formula & system & method & distance between the central Si and the leaving Sb [Å] & silicon–oxygen distance in the new bond [Å] & angle between the newly formed bond and the leaving-group bond [deg] \\
\hline
second intermediate in the aqueous cleavage of the Si-Sb bond of SiF3-SbH2 (a cluster model of antimony-doped silicon) by water & 3 further explicit waters, in pure water, associative path; at this point: with the bond broken and a new group on the center & B3LYP-D4/C-PCM & 4.468 & 1.590 & 38 \\